{"compound": "ScZrSi", "space_group": "P4/nmm", "method": "MACE-MPA-0 (machine-learned potential)", "formation energy per atom [eV per atom]": -0.6}
{"compound": "trigonal AlAs3Ga2", "space_group": "P31m", "method": "DFT-r2SCAN", "formation energy per atom [eV per atom]": -0.5}
{"compound": "BaCaF2", "space_group": "R-3m", "method": "r2SCAN+rVV10+SOC", "formation energy per atom [eV per atom]": -3.1}
{"compound": "La3Ni2IrZn3", "space_group": "P-6", "method": "optB88-vdW", "remark": "doubtful: it includes the strain energy of another functional's geometry", "formation energy per atom [eV per atom]": -0.5}
{"compound": "orthorhombic AlO5Ti2", "space_group": "Cmcm", "method": "SevenNet-0 (machine-learned potential)", "formation energy per atom [eV per atom]": -3.0}
{"compound": "monoclinic CrFeRu2Ta2", "space_group": "C2/m", "method": "DFT-PBEsol", "formation energy per atom [eV per atom]": -0.2}
{"compound": "Ti4CN3", "space_group": "P2/c", "method": "DFT-HSE06", "remark": "doubtful: it includes the strain energy of another functional's geometry", "formation energy per atom [eV per atom]": -1.7}
{"compound": "triclinic PSe4Y", "space_group": "P-1", "system": "2D form, 1 layer", "method": "PET-MAD-S 1.6+D3(BJ) (machine-learned potential)", "formation energy per atom [eV per atom]": -1.0}
{"compound": "Ca2Zn3", "space_group": "P4/mbm", "method": "DFT-r2SCAN", "formation energy per atom [eV per atom]": -0.2}
{"compound": "orthorhombic NScTi", "space_group": "Pnma", "method": "DFT-r2SCAN", "formation energy per atom [eV per atom]": -1.4}
{"compound": "monoclinic As2SSc6Se3", "space_group": "C2", "method": "DFT-PBEsol", "formation energy per atom [eV per atom]": -1.7}
{"compound": "orthorhombic B3C5Ce4", "space_group": "Pmm2", "method": "DFT-PBEsol", "formation energy per atom [eV per atom]": -0.3}
{"compound": "tetragonal Se4SnY5", "space_group": "I4/m", "method": "DFT-HSE06", "remark": "doubtful: it includes the strain energy of another functional's geometry", "formation energy per atom [eV per atom]": -1.8}
{"compound": "tetragonal C5HfZr4", "space_group": "I4/mmm", "method": "SG4", "remark": "doubtful: it includes the strain energy of another functional's geometry", "formation energy per atom [eV per atom]": -0.9}
{"compound": "VFe2C", "space_group": "Pna21", "method": "r2SCAN+rVV10", "remark": "doubtful", "formation energy per atom [eV per atom]": -0.1}
{"compound": "ZnCd5Se3Te2S", "space_group": "Pm", "method": "DFT-PBEsol", "formation energy per atom [eV per atom]": -0.5}